First-principles data

PBEsol+SOC predicts that the Cs₂OsCl₆(111) surface (Fm3̄m) (film thickness 11.7 Å) has a largest single-site spin moment (m_max) of 1.079 μB and a magnitude of the largest atomic orbital magnetic moment of 0.371 μB.
PBEsol gives bismuth-site tungsten (W_Bi) in eulytine (Bi₄Si₃O₁₂) (1/8 substitution) (remark: doubtful: the result may have an error that comes from the set-up or the analysis) a largest single-site spin moment (m_max) of 1.443 μB.
PBEsol+SOC predicts that NaLiMgCoF₆ (R3) has a largest single-site spin moment (m_max) of 2.678 μB and a magnitude of the largest atomic orbital magnetic moment of 0.163 μB.
HSE06 predicts that In substituting for Sr in CsSrBi (P4/nmm) (1 in 8) has a largest single-site spin moment (m_max) of 0.074 μB.